Computed values

## amorphous Fe82B10Co8
r²SCAN results
remark: a learned potential made the glass
harmonic specific heat at 100 K: 0.236 J/g·K
harmonic specific heat at 150 K: 0.330 J/g·K
harmonic specific heat at 200 K: 0.382 J/g·K
harmonic specific heat at 250 K: 0.412 J/g·K
harmonic specific heat at 300 K: 0.431 J/g·K
harmonic specific heat at 400 K: 0.452 J/g·K

## amorphous As29Te33Se38
r2SCAN+rVV10 results
remark: a learned potential made the glass
mass density (ρ): 4.945 g cm⁻³
elastic modulus (E): 15.489 GPa
average coordination number Z: 2.343
mean bond length: 2.547 Å
formation energy per atom: 0.038 eV atom⁻¹

## amorphous 79.5SiO2·20.5Al2O3
r2SCAN+rVV10 results
remark: a learned potential made the glass
harmonic specific heat at 100 K: 0.265 J/g·K
harmonic specific heat at 150 K: 0.421 J/g·K
harmonic specific heat at 200 K: 0.552 J/g·K
harmonic specific heat at 250 K: 0.662 J/g·K
harmonic specific heat at 300 K: 0.754 J/g·K
harmonic specific heat at 400 K: 0.892 J/g·K

## amorphous Sb27S73
r2SCAN+rVV10 results
remark: a learned potential made the glass
harmonic specific heat at 100 K: 0.259 J/g·K
harmonic specific heat at 150 K: 0.326 J/g·K
harmonic specific heat at 200 K: 0.365 J/g·K
harmonic specific heat at 250 K: 0.388 J/g·K
harmonic specific heat at 300 K: 0.403 J/g·K
harmonic specific heat at 400 K: 0.419 J/g·K

## amorphous 76SiO2·24MgO
r2SCAN+rVV10 results
remark: a learned potential made the glass
harmonic specific heat at 100 K: 0.272 J/g·K
harmonic specific heat at 150 K: 0.433 J/g·K
harmonic specific heat at 200 K: 0.566 J/g·K
harmonic specific heat at 250 K: 0.676 J/g·K
harmonic specific heat at 300 K: 0.766 J/g·K
harmonic specific heat at 400 K: 0.902 J/g·K

## amorphous Ti53Ta36Al11 oxide
r2SCAN+rVV10 results
remark: a learned potential made the glass; this method failed its lab check; its conductivities tend to be low
Allen-Feldman thermal conductivity at 100 K: 0.396 W/m·K
Allen-Feldman thermal conductivity at 150 K: 0.563 W/m·K
Allen-Feldman thermal conductivity at 200 K: 0.688 W/m·K
Allen-Feldman thermal conductivity at 250 K: 0.780 W/m·K
Allen-Feldman thermal conductivity at 400 K: 0.939 W/m·K
Allen-Feldman thermal conductivity at 500 K: 0.992 W/m·K

## amorphous 77Al2O3·23MgO
r2SCAN+rVV10 results
remark: a learned potential made the glass
harmonic specific heat at 500 K: 1.02 J/g·K
harmonic specific heat at 600 K: 1.08 J/g·K

## amorphous Ge43Te57
r2SCAN+rVV10 results
remark: a learned potential made the glass
harmonic specific heat at 500 K: 0.237 J/g·K
harmonic specific heat at 600 K: 0.238 J/g·K

## amorphous Ge22Te78
r2SCAN with HSE06's shift results
remark: a learned potential made the glass; this method failed a lab check: Tauc gap, between like materials
theoretical Tauc gap: 0.606 eV

## amorphous Hf33.33O66.67, F substituting for O, mean over sites
HSE06 results
remark: this method failed its lab check; a learned potential made the glass; only 2 of 6 sites gave a value
effective on-site correlation energy U at charge 0: -0.46 eV

## amorphous Hf62Sc38 oxide
r2SCAN+rVV10 results
remark: a learned potential made the glass
optical dielectric constant: 4.41
static dielectric constant: 21.4

## amorphous In88Si12 oxide
r2SCAN+rVV10 results
remark: a learned potential made the glass; this method failed its lab check; its conductivities tend to be low
Allen-Feldman thermal conductivity at 100 K: 0.417 W/m·K
Allen-Feldman thermal conductivity at 150 K: 0.536 W/m·K
Allen-Feldman thermal conductivity at 200 K: 0.616 W/m·K
Allen-Feldman thermal conductivity at 250 K: 0.671 W/m·K
Allen-Feldman thermal conductivity at 400 K: 0.753 W/m·K
Allen-Feldman thermal conductivity at 500 K: 0.777 W/m·K